Simulation summary

We ran r2SCAN-D4/SMD//B3LYP-D4 on the aqueous oxidation of the Si-Si bond of Si(SiH3)(PH2)(OH)-SiH3 (a cluster model of silicon with phosphorus) by peracetic acid (with 3 extra water molecules treated explicitly, 1 mol L⁻¹ etchant, oxidation via a multistep mechanism) (remark: this method missed its lab check; the change with temperature is unreliable) and found that its log10 of the pseudo-first-order Eyring rate constant per bond in s⁻¹ at 80 °C and 1 mol/L etchant is 1.3.
When the splitting of the SiH-Si surface dimer at its Si-Si bond by OH⁻ dissolved in water, on a nine-atom Si(100) cage with added H termination that models silicon (associative pathway, 3 additional explicit waters, etchant concentration 1 mol/L) is calculated with LC-ωPBE-D3(BJ)/SMD//B3LYP-D4 (remark: this method missed its lab check; the change with temperature is unreliable), the log10 of the pseudo-first-order Eyring rate constant per bond in s⁻¹ at 80 °C and 1 mol/L etchant is 2.1.
We ran LC-ωPBE-D3(BJ)/SMD//B3LYP-D4 on the cleavage of the Si–N bond by HF in water for the Si(OH)3-NHSi(CH3)3 cluster model of SiCN (associative pathway, 3 additional explicit waters, etchant concentration 1 mol/L) (remark: this method missed its lab check; the change with temperature is unreliable; ωB97M-V's Si-N barriers are far below those from measured etch rates) and found that its log10 of the pseudo-first-order Eyring rate constant per bond in s⁻¹ at 80 °C and 1 mol/L etchant is 7.3.
We ran ωB97M-V/C-PCM//B3LYP-D4 on neutral hydrolysis of the Si–O bond in the Al silicate model cluster Si(OH)3-OAl(OH)2(H2O) in water (neat H₂O, associative path, 3 added explicit H₂O) (remark: this method missed its lab check; the change with temperature is unreliable; the metal has fewer neighbors than in many solids, so may react far more easily than its film; the metal may hold too few waters; forms with a further bridge, which can be much lower, were left out) and found that its log₁₀(k_TST/s⁻¹) per bond (pure H₂O, 80 °C) is 0.2 and its log₁₀(k_TST/s⁻¹) per bond (pure H₂O, 160 °C) is 1.7.